ωB97M-V//ωB97X-D3(BJ) run on Cl atom loss from gaseous Mo(CF3)Cl5 to form Mo(CF3)Cl4 (remark: not checked against measurements) finished: bond dissociation energy at 0 K = 1.25 eV
r2SCAN on HSE06 geometries run on diamond cubic silicon, silicon vacancy paired with interstitial hydrogen, charge -1, spin 1, about C3v symmetry, nucleus: Si with 4 Si at 2.36 to 2.37 Å, 2.37 Å from the atom with the most spin, mean of 6 alike (remark: the ground state is unsure) finished: net spin on the atom (in its Voronoi cell) = 0.044 electrons
HSE06 on r2SCAN geometries run on amorphous Ga-Zn oxide (Ga:Zn = 1:1), O atom (bonded to 2 Ga and 1 Zn; 2.60 Å from the defect) at an O vacancy holding one H (charge +1; as H on metal; the missing O was bonded to 2 Ga and 2 Zn; nearest metals Ga at 1.8 Å, Zn at 2.0 Å, Ga at 2.5 Å, Zn at 2.7 Å and Zn at 2.9 Å) (remark: such values missed their lab check; a learned potential made the glass) finished: quadrupole coupling C_Q of ¹⁷O = 5.26 MHz
HSE06 on r2SCAN geometries run on amorphous oxide of Ga and Zn in the atomic ratio 1:2, O atom (bonded to 4 Zn; 3.02 Å from the defect) at an O vacancy holding one H (charge -1; as H on metal; the missing O was bonded to 4 Zn; nearest metals Zn at 1.6 Å, Zn at 1.8 Å, Zn at 1.9 Å, Zn at 2.1 Å and Zn at 2.9 Å) (remark: such values missed their lab check; a learned potential made the glass; it may ionize in a larger cell; metals trap two of the electrons, and in HSE06 such forms are almost never as stable as charge +1; the sign means little, as η is near 1) finished: quadrupole coupling C_Q of ¹⁷O = -2.48 MHz
DFT-HSE06 run on monoclinic hafnia, interstitial tungsten, charge +1, spin 1/2, about C1 symmetry, nucleus: O with 4 Hf at 2.13 to 2.35 Å, 2.85 Å from the atom with the most spin finished: principal ¹⁷O hyperfine value (smallest in size) = -24.0 MHz, principal ¹⁷O hyperfine value (middle in size) = -24.1 MHz, principal ¹⁷O hyperfine value (largest in size) = -43.8 MHz, core-polarization part of the isotropic ¹⁷O hyperfine coupling = 4.87 MHz
r2SCAN + SOC run on Ca4Ge3Ni4 [Cmcm, No. 63], r2SCAN-optimized geometry with lattice parameters a < b < c finished: ballistic conductance per area (across the (111) plane) = 0.475 ×10¹⁵ S/m²
r2SCAN+rVV10 + transition-state theory with a kT/h prefactor run on a Si dangling bond (backed by three N) near the interface of Si3N4 on the polar faces of GaN, 5.1 Å into the amorphous Si3N4 from interface 2, the N face, (000-1), of GaN against Si3N4, total charge 0, reaction: Si• + H2 → Si-H + H (remark: one path at one site in one model; not checked against measurements) finished: log10 of the zero-point-corrected forward rate per second (at 125 °C) = 9.7, log10 of the zero-point-corrected forward rate per second (at 400 °C) = 11.2
LAK + Landauer transport run on (011) twin grain boundary in MnP-type NiSi decorated with interstitial C atoms, solute coverage 3.01 atoms/nm² (remark: the same calculation in r2SCAN missed its lab check on pure metals' clean boundaries; may not be converged) finished: specific resistance added to the clean boundary's = 0.010 fΩ m², specific resistance = 1.89 fΩ m², mean electron reflection probability = 51.5 %, Landauer conductance per area = 0.2717 ×10¹⁵ S/m²
B3LYP-D4/C-PCM with no outer waters run on [Zn(H2PO4)(H2O)5]⁺ cation in water, octahedral, singlet, ligand bound by 1 phosphoryl O, protonated at phosphoryl O ×2; ligand, in any protonation state: phosphate finished: highest harmonic wavenumber = 3824 cm-1
ωB97X-D3(BJ) run on gaseous SiHEt⁺, doublet, cation of: ethylhydridosilicon finished: Hirshfeld charge on the Si atom = 0.64 e, Hirshfeld charge on the lone H on the central Si = 0.02 e, Hirshfeld charge on the ethyl ligand = 0.34 e, Hirshfeld spin population on the Si atom = 0.75, Hirshfeld spin population on the lone H on the central Si = 0.09, Hirshfeld spin population on the ethyl ligand = 0.16
r2SCAN with semicore states run on non-crystalline InGaZnO4 formed by cooling at 3 kelvin per picosecond, Ga atom (bonded to 5 O at 1.83 to 2.18 Å), no defects, quench #5 (remark: such values missed their lab check; a learned potential made the glass) finished: quadrupole coupling C_Q of ⁷¹Ga = 13.9 MHz
r2SCAN on r2SCAN+rVV10 geometries run on hydrogenated amorphous carbon (a-C:H) with 36% H (modelled as C96H54), one Kr atom, at one cell's lowest site, centred 2.34 Å from the nearest atom of the undisturbed glass, closest contact Kr to H 2.44 Å (remark: not checked against measurements; the glass is a bond-switching model) finished: solution energy (from the free gas, negative if bound) = 0.87 eV
r2SCAN+rVV10 run on Re on Cu(100) in pseudomorphic registry (remark: this method missed its lab check on wetting; a stack has a lower form in a 2×2 cell) finished: energy per atom to add monolayer 1 from the unstrained bulk metal (negative if it wets) = 1.21 eV, energy per atom to add monolayer 2 from the unstrained bulk metal = 0.88 eV, energy per atom to add monolayer 3 from the unstrained bulk metal = 0.39 eV, change in surface energy from the first monolayer, against the bulk metal = 3.07 J/m², binding energy per atom of the first monolayer against free atoms (positive if bound) = 6.75 eV, energy per atom to bury the first monolayer under the substrate's top layer = -0.34 eV
r2SCAN on r2SCAN+rVV10 geometries run on bare Si0.5Ge0.5(100), with buckled dimers (p(2×2)), surface Si atom (bonded to Si and 3 Ge; 1.6 Å below the surface's top heavy atom) (remark: one random arrangement of the alloy) finished: Bader charge of Si (ground state) = 0.24 e, Bader charge of Si (with the core hole, counting its charge) = -0.83 e
r2SCAN molecular dynamics run on α-cristobalite SiO2(101) with 4.9 Si-H per nm², recoil ejection of O from the surface, 12.53 eV O recoil perpendicular to and away from the surface, site 1.34 Å below the outermost atom, 2 O–Si surface bonds, cell area 1.63 nm², 0 K, one run finished: rise of the O (at 74.47 fs) = 3.51 Å, rise of the O (at 101.75 fs) = 4.02 Å
rev-vdW-DF2//r2SCAN+rVV10 run on bare W(110) slab, reaction MoCl5 → MoCl4* + Cl* at a full inhibitor layer of C6H6 (bound by C6H6 → C6H5* + ½ H2; 2.7 per nm²), 1.48 nm² surface unit cell (remark: not checked against measurements; the inhibitors move aside, over an unknown barrier; the top may be a constrained point on the way into the layer) finished: transition-state energy (relative to the separated reactants) = -0.14 eV, shift of the transition-state energy by the inhibitor (inhibited less uninhibited surface, each at its best site) = 6.00 eV
r2SCAN on r2SCAN+rVV10 geometries run on bare Co(0001), surface Co atom (bonded to 9 Co, and to Cl and Mo of the adsorbate; 0.2 Å above the adsorbate-free surface's top heavy atom) beside the adsorbed product of the step MoO2Cl2 → MoOCl2* + O*, coverage 1.19 per nm² (remark: the product may have lower forms) finished: Bader charge of Co (ground state) = 0.10 e, Bader charge of Co (with the core hole, counting its charge) = -0.01 e, local spin moment of Co (ground state) = 1.76 μB, local spin moment of Co (with the core hole) = 0.44 μB
LAK run on monoclinic TaS3 [P21/m], r2SCAN structure, axes b < a < c (remark: without dispersion, so weakly bound layers or chains may lie too far apart) finished: mean Fermi velocity = 5.72 ×10⁵ m/s
rev-vdW-DF2 run on CH2C(CH2)NH adsorbed on the (111) facet of CoSi2 with Si as the terminating layer finished: N-H bond length within the adsorbate = 1.03 Å
r2SCAN+rVV10 run on bare Mo(110), reaction MoO2Cl2 → MoOCl2* + O* at a full inhibitor layer of pyrrole (bound by pyrrole → C4H4N* + ½ H2; 4.6 per nm²), 1.54 nm² cell (remark: not checked against measurements; includes a rearrangement of the surface; the inhibitors move aside, over an unknown barrier) finished: reaction energy (from the separated reactants to the adsorbed products) = -1.91 eV
DFT-PBEsol run on 6-atom Au cluster on Ru(0001), with a full layer of H in fcc hollows, unreacted with the surface (remark: the same calculation in r2SCAN+rVV10 missed its lab check; a larger cell may hold a lower, longer shape; rests on an intact structure that is metastable against reacting with the surface) finished: energy of the heaped or upright form less the flat-lying form = 0.06 eV
r2SCAN ΔSCF run on amorphous In-Ga-Zn oxide (In:Ga:Zn = 2:2:1), O atom (of a hydroxyl; neighbours Ga at 1.86 Å (which has 4 O), Ga at 1.92 Å (6 O); H at 0.996 Å; 1.0 Å from the defect) at interstitial H (charge +1; as a hydroxyl; nearest metals Ga at 2.3 Å, Ga at 2.4 Å, Ga at 2.6 Å, Zn at 2.7 Å and In at 2.7 Å) (remark: a learned potential made the glass; without the cell's charged background, about 0.2 eV higher per unit of positive charge) finished: core-level O 1s binding-energy shift (relative to its element's mean in the defect-free film) = 1.72 eV
r2SCAN-D4//ωB97X-D3(BJ) run on dissociative electron attachment to gas-phase SiCl3(NH2) producing SiCl3⁻ and NH2 (remark: not checked against measurements) finished: thermochemical threshold energy at 0 K = 1.67 eV
optB88-vdW//rev-vdW-DF2 run on CH3CH(CH3)OH* dissociation to CH3CH(CH2)OH* + H* on CO/Rh(111) with 9.9 CO species/nm², 1.01 nm² surface supercell (remark: the same calculation in rev-vdW-DF2 missed its lab check on clean surfaces' barriers) finished: activation barrier from the adsorbed reactant = 1.08 eV, energy of the transition state less that on the clean surface, both relative to the gas = 0.30 eV